Calculated properties

With vdW-DF3-opt2, we obtain for Ti2TaMoNb2C6 (C2) (-1.5% biaxial strain in the (001) plane) a N(E) within ~0.4 eV of E_F of 0.342 states/eV per atom.
Calculations on monoclinic Hf₂ZrZn₃Al₆ (C2/m, #12) with PBEsol yield a N(E) within ~0.4 eV of E_F of 0.270 states/eV per atom, a G_H of 83.74 GPa, a polycrystalline Young's modulus (Hill) of 201.8 GPa, a maximum phonon frequency at Γ (simulation cell) of 354.1 cm-1, a mixing enthalpy with respect to P4/mmm HfZnAl₂ and P4/mmm ZrZnAl₂ of 0.029 meV atom⁻¹ and a Hill-averaged Poisson ratio of 0.205.